First-principles data

* alpha-AlF3 (01-12), 5-fold coordinated site, reaction Al* + 3 F* + en(g) → Al vacancy + AlF3(en)(g) (en = ethylenediamine) at a top Al atom (originally bonded to 5 F), simulation cell with a 1.92 nm² cross-section parallel to the surface: RPBE//r2SCAN+rVV10 (remark: not checked against measurements) overall ΔE per removed atom 1.70 eV
* Cu(110) with one Cu atom 2.5 Å below the surface replaced by O, O does not stay on-site when relaxed: BEEF-vdW on rescaled rev-vdW-DF2 geometries (remark: the same calculation in rev-vdW-DF2 missed its lab check on pure metals) O_Cu defect formation energy with chemical potentials from gas-phase H2O minus H2 for O and the elemental solid for Cu 2.50 eV, energy change on moving the impurity to this site from an equivalent site 3.7 Å below the surface -0.04 eV
* C DB (C3≡C•, central C on a top-layer Si site) near the SiO2/4H-SiC interface (polar faces, model 4), 0.9 Å into the 4H-SiC from interface 1, the Si face, (0001), of 4H-SiC against SiO2, total charge 0, reaction: C-H + H′2 → C-H′ + HH′: DFT-r2SCAN (remark: one path at one site in one model; only H's modes are counted; the same calculation in HSE06 missed its lab check) zero-point energy of the transition state minus that of the reactant state, with hydrogen -0.128 eV, zero-point energy contribution to the forward reaction barrier for deuterium -0.091 eV, zero-point contribution to the barrier of the back reaction with hydrogen -0.129 eV, zero-point shift of the backward barrier, ²H -0.091 eV, change in reaction energy due to zero-point energy, for hydrogen 0.000 eV, reaction-energy shift from zero-point motion for ²H 0.000 eV
* the aqueous cleavage of the Si-Si bond of Si(GeH3)(SiH3)(OH)-SiH3 (a cluster model of SiGe) by OH⁻, 3 further explicit waters, etchant at 1 mol/L, associative path: ωB97M-V/SMD//B3LYP-D4 (remark: this method missed its lab check) Gibbs energy change ΔG for forming the prereaction complex from the separated reactants at 25 °C -14.0 kJ mol⁻¹, activation free energy from the separated reactants to the first transition state (Si–O bond formation) at 25 °C 40.1 kJ mol⁻¹, free-energy difference at 25 °C (first intermediate, an adduct, minus separated reactants) 0.9 kJ mol⁻¹, ΔG(TS2, Si–Si cleavage) vs. separated reactants at 25 °C 29.1 kJ mol⁻¹, G_rel of intermediate 2 after bond scission and attachment of a new group to the center (25 °C, reference: separated reactants) 2.4 kJ mol⁻¹, ΔG(separated reactants → H-transfer TS3) at 25 °C 3.7 kJ mol⁻¹
* freestanding (101)-oriented Hf0.5Zr0.5O2 thin film 8 cation layers thick, cut from the ferroelectric orthorhombic Pca2_1 phase, c-axis polarization, plane-by-plane Hf/Zr alternation, top and bottom each with 1 × (2 F in place of one O) per 37 Å² cell: LDA on r2SCAN+rVV10 geometries (remark: not checked against measurements; includes the effect of the field from its faces' net charge; it may have no barrier to the lower form; only metastable) area-normalized excess energy ΔE/2A (average of both faces, relative to the crystal and free HF and H2O at 0 K) 0.656 J/m2, relative energy ΔE with the bulk m-phase (P21/c) and isolated HF and H2O at 0 K as reference states 231.7 meV per cation, ΔE_rxn per O exchanged for 2 F (clean-slab reference, HF consumed, H2O formed, negative if favored) -3.215 eV
* bare tetragonal W2N(001), of the β-Mo2N type, reaction RuO4 → RuO3* + O*, surface cell area 1.46 nm², p = 10 Pa: transition-state theory on r2SCAN+rVV10 (remark: this method missed its lab check on sticking probabilities; a higher saddle may lie on the way; a structure isn't fully relaxed; other bonds change too; the product can fall back, so it assumes a further step that takes 1 s; the product is barely a minimum; the saddle may be that of another motion; the slab has a lower form) log10 of the net rate per site in s⁻¹ at 150 °C, ignoring competing reactions -11.1, log10 of the net rate per site in s⁻¹ at 250 °C, ignoring competing reactions -8.8, log10 of the net rate per site in s⁻¹ at 350 °C, ignoring competing reactions -7.2, log10 of the net rate per site in s⁻¹ at 450 °C, ignoring competing reactions -6.1
* a-InGaO (In:Ga = 3:1), In atom (bonded to 6 O; 3.91 Å from the defect) at an O vacancy (charge 0; the missing O was bonded to 2 In and 2 Ga; nearest metals Ga at 1.8 Å, In at 1.9 Å, Ga at 2.2 Å, In at 2.7 Å and Ga at 3.3 Å): DFT-r2SCAN (remark: such values missed their lab check, which had only other elements; a learned potential made the glass; it may ionize in a larger cell) C_Q(¹¹⁵In) 320 MHz, ηQ 0.71
* Ge, Cl_i defect, ground-state configuration along the migration path: DD-r2SCAN (remark: a rival form or path lies close; the same calculation in r2SCAN missed its lab check) algebraically smallest eigenvalue of Pij, the elastic dipole tensor, in the +1 charge state with EF at the valence-band edge (positive if the crystal expands) 5.8 eV, middle of the three eigenvalues of the elastic dipole P, charge state q = +1, Fermi level pinned at the VBM, P > 0 for expansion 7.0 eV, largest principal value of the elastic dipole tensor in charge state +1 with the Fermi level at the VBM (positive for lattice expansion) 25.8 eV
* CH3C(CH)NCCH3* dissociation to CH3C(CH)N* + CH3C* on CoSi2(111)-Si: rev-vdW-DF2 (remark: this method missed its lab check) barrier height from the adsorbed reactant to the transition state 0.94 eV
* a-In–Ga–Zn–O with cation ratio In:Ga:Zn = 1:2:1, O atom (bonded to 1 In and 2 Ga; 3.37 Å from the defect) at interstitial H (charge -1; as a hydroxyl; nearest metals In at 2.5 Å, In at 2.6 Å, In at 2.6 Å, Ga at 2.9 Å and In at 3.0 Å): HSE06 on r2SCAN geometries (remark: such values missed their lab check; a learned potential made the glass; it may ionize in a larger cell; metals trap two of the electrons, and in HSE06 such forms are almost never as stable as charge +1; includes a lasting rearrangement of the glass) ¹⁷O quadrupole coupling constant (C_Q) -4.45 MHz
* MoOCl2 adsorbed on the Mo (321) facet: detailed balance with unit sticking on r2SCAN+rVV10//rev-vdW-DF2 (remark: the same calculation in rev-vdW-DF2 missed its lab check on binding energies; some starts fell apart, so it may be short-lived) lg(k_des/s⁻¹) at T = 200 °C -50.3, lg(k_des/s⁻¹) at T = 300 °C -38.3, lg(k_des/s⁻¹) at T = 400 °C -29.8
* atomically flat, clean B20 CoSi (111) surface with Si termination, cut leaving the top layer 0.24 Å over a (Co) layer, smallest surface repeat unit: PBEsol + Boltzmann transport (remark: the same calculation in r2SCAN missed its lab check on pure metals; leaves out conduction by topological surface states; a lower electronic state was found but not used) 1 − p, with p the Fuchs specularity parameter (0 for specular reflection) 0.536, thickness-normalized surface resistivity contribution, Δρ·t per surface, thick film 106.83 μΩ cm nm, non-specularity 1 − p of electron scattering, unrelaxed geometry (0 if specular) 0.556, thickness-normalized surface resistivity contribution, Δρ·t per surface, thick film, hypothetical perfectly diffuse surface 199.33 μΩ cm nm
* amorphous indium gallium zinc oxide (In:Ga:Zn = 1:3:6 in atomic ratio) with interstitial hydrogen: DFT-HSE06 (remark: a learned potential made the glass; not checked against measurements; only 16 of 32 sites gave a value; a larger cell would probably lower r2SCAN's barrier at some sites) standard deviation across sites of the minimum activation energy for a single hop of H from a metal to a hydroxyl, in the -1 charge state 0.33 eV
* dissociation of InH2(OH) into InH(OH) and H in the gas phase: ωB97M-V//ωB97X-D3(BJ) (remark: not checked against measurements) D_0 2.97 eV
* a-GaZnO (Ga:Zn = 5:1), Ga atom (bonded to 4 O; 3.66 Å from the defect) at an O vacancy holding one H (charge -1; as H on metal; the missing O was bonded to 2 Ga and 1 Zn; nearest metals Ga at 1.2 Å, Ga at 1.8 Å, Zn at 2.5 Å, Ga at 3.3 Å and Ga at 3.3 Å): DFT-r2SCAN (remark: not checked against measurements; a learned potential made the glass; metals trap two of the electrons, and in HSE06 such forms are almost never as stable as charge +1; without the cell's charged background, about 0.2 eV higher per unit of positive charge; with the core hole its sign may differ) Ga 1s BE shift (initial state only) vs. mean Ga BE of the defect-free film 0.05 eV, initial-state ΔBE(Ga 1s) vs. the same atom without the defect -0.15 eV
* Ga1 Sb1, Si_Ga defect: r2SCAN+rVV10 with HSE06 band edges + a hydrogenic model with r2SCAN's band mass (remark: an unsure finite-size correction; spin-orbit coupling matters here, and is left out; not converged with the cell's size; this method missed its lab check) (0/1+) defect level above the top of the valence band 0.88 eV, (0/1+) defect level below the bottom of the conduction band 0.00 eV
* aqueous-phase ligand exchange [Cu(H2O)4]⁺ + C4H5NO4²⁻ → [Cu(C4H5NO4)(H2O)]⁻ + 3 H2O, ligand, in any protonation state: iminodiacetate: ωB97M-V/SMD//B3LYP-D4 with no outer waters (remark: this method missed its lab check; the method's mean absolute error on like measurements is 8.1 log units) log10 K_assoc at T = 25 °C 11.0, standard reaction Gibbs energy at 25 °C -62.8 kJ mol⁻¹
* amorphous Si3N4, surface groups: 4.3 NH2/nm² + 4.3 NH/nm², reaction N-H* + HfCl4 → N-HfCl3* + HCl at a full inhibitor layer of trichloro(propyl)silane (bound by Si(nPr)Cl3 + H* → SiC3H7Cl2* + HCl; 2.6 per nm²), cell footprint 1.16 nm²: rev-vdW-DF2//r2SCAN+rVV10 (remark: not checked against measurements; an unconfirmed saddle; its edge-sharing tetrahedra may be unusually reactive; one patch of a glass that a learned potential made; the slab has a lower form) TS energy relative to separated reactants 1.56 eV, activation energy from the adsorbed state 2.11 eV, ΔE‡ shift of the TS level by the inhibitor (inhibited − uninhibited, best site on each) 2.63 eV
* Ag2 Ca1 Ge2 (I4/mmm), single-crystalline, (111) top surface, I ∥ [1-10], specularity parameter p = 0 at all surfaces: r2SCAN + a Boltzmann size-effect model (remark: not checked against measurements; its bulk resistivity comes from a calculation that missed its lab check) resistivity of a 5 nm wide square wire at 295 K 54.3 μΩ·cm, resistivity of a 10 nm wide square wire at 295 K 33.7 μΩ·cm, resistivity of a 20 nm wide square wire at 295 K 23.4 μΩ·cm
* tetragonal (P42/nmc) Hf0.5Zr0.5O2 with La on 3.12% of the cation sites, Sc on 3.12% of the cation sites and compensating vacancies on 1.56% of the O sites, stress-free, one quasi-random Hf15Zr15LaScO63 cell: DFT-HSE06 (remark: the same calculation in r2SCAN+rVV10 missed its lab check; the tetragonal cell is distorted, and is tetragonal only on average) tr(ε^S)/3 (static, relative) 31.6, smallest principal static relative permittivity, strain-clamped 19.7, intermediate principal value of the clamped static dielectric tensor 34.8, ε_max^S (static, largest principal value) 40.4
* [Ni(H2O)6]²⁺ + C7H5O2⁻ = [Ni(C7H5O2)(H2O)5]⁺ + H2O (aqueous), ligand, in any protonation state: benzoate: ωB97M-V/C-PCM//B3LYP-D4 with no outer waters (remark: the same calculation in ωB97M-V/SMD missed its lab check) log10 K_assoc at T = 25 °C 13.0
* c-BN, S_N defect, charge state +1, free-carrier scattering neglected, defect concentration 1 × 10²⁰ cm⁻³: PBEsol (partly with r2SCAN force constants) + T-matrix and Boltzmann transport (remark: the same calculation in r2SCAN missed its lab check on dopants that give free carriers; the defect's scattering is probably a little low) κph at T = 200 K 1070 W/(m K), κph at T = 400 K 409 W/(m K), κph at T = 600 K 310 W/(m K)
* F adsorbed on clean InP(110), coverage 8.2 nm⁻², simulation cell with a 1.47 nm² cross-section parallel to the surface: rev-vdW-DF2//r2SCAN+rVV10 (remark: a rebuilt layer, which a real surface needn't reach; r2SCAN+rVV10 missed its lab check on level shifts) ΔV_vac relative to the unmodified surface, referenced to the bulk-like potential in the slab interior 1.08 eV
* Al(hfac)(CH3)2 adsorbed on Ru(0001), hfac: hexafluoroacetylacetonate: optB88-vdW//rev-vdW-DF2 (remark: the same calculation in rev-vdW-DF2 missed its lab check on binding energies; some starts fell apart, so it may be short-lived) ΔG of adsorption at 200 °C and a pressure of 10 Pa, harmonic adsorbate model -1.12 eV, ΔG of adsorption at 300 °C and a pressure of 10 Pa, harmonic adsorbate model -0.77 eV, ΔG of adsorption at 400 °C and a pressure of 10 Pa, harmonic adsorbate model -0.43 eV
* O vacancy near the interface between monoclinic HfO2(001) and amorphous SiO2, HfO2 on top, depth 3.4 Å into m-HfO2 measured from interface 1, 3 Hf neighbours: DFT-r2SCAN (remark: one site in one model; the same calculation in HSE06 missed its lab check) CTL (0/-2) relative to the m-HfO2 VBM 4.51 eV
* Si, Al_i defect, charge +2, spin 1/2, about Td symmetry, nucleus: Si with 4 Si at 2.35 to 2.36 Å, 4.54 Å from the atom with the most spin, mean of 12 alike: DD-PBE0 on HSE06 geometries (remark: the isotropic part lacks core polarization) isotropic ²⁹Si hyperfine parameter A_iso -2.65 MHz, ²⁹Si anisotropic HFCC A_aniso (A∥ = A_iso + 2A_aniso) -0.94 MHz
* clean NiAl(110) surface, C atom (bonded to 3 H and N; one of 4 alike) of intact adsorbed SiH2(NMe2)2, adsorbed at a surface density of 1.08 × 10¹⁴ per cm²: r2SCAN ΔSCF on r2SCAN+rVV10 geometries (remark: its lab check passed, but had no case like this; the hole is probably overscreened in this small cell) BE(C 1s) relative to the Fermi edge with single-line experimental calibration 286.16 eV
* rock-salt SnP (Fm-3m), r2SCAN structure: DFT-r2SCAN resistivity–mean free path product, constant-λ approximation 9.18 ×10⁻¹⁶ Ω m²
* α-quartz SiO2 (P3221), interstitial F: r2SCAN with HSE06 band edges (remark: a lower state may be missing; the host's gap may be too narrow; the carriers probably lie mostly on the host's atoms) (1-/0) defect level above the top of the valence band 2.16 eV, (1-/0) defect level below the bottom of the conduction band 5.63 eV
* B1 Ir1 Pd1 (Fdd2), at the r2SCAN equilibrium geometry, lattice constants ordered c < a < b: LAK + Boltzmann transport with a constant relaxation time (remark: the same calculation in r2SCAN missed its lab check on Hall coefficients for a constant mean free path) ordinary Hall coefficient R0 at 295 K in a weak field parallel to a (negative for electron-like carriers) -3.99 ×10⁻¹⁰ m³/C, low-field ordinary Hall constant at 295 K for a field applied along the b direction (positive if hole-like) -0.623 ×10⁻¹⁰ m³/C, 295 K low-field ordinary Hall coefficient (B along c, electrons negative, holes positive) 2.49 ×10⁻¹⁰ m³/C, orientationally averaged weak-field ordinary Hall coefficient at 295 K -0.709 ×10⁻¹⁰ m³/C
* gas-phase dissociative ionization e⁻ + Si(NEtMe)(OMe)3 → Si(OMe)3⁺ + NEtMe + 2 e⁻: r2SCAN-D4//ωB97X-D3(BJ) (remark: not checked against measurements) thermodynamic threshold energy at 0 K 10.19 eV
* loss of Br⁻ from the loosely bound CHFBr2⁻ complex to give CHFBr in the gas phase: ωB97M-V//ωB97X-D3(BJ) (remark: not checked against measurements) dissociation energy at 0 K 0.51 eV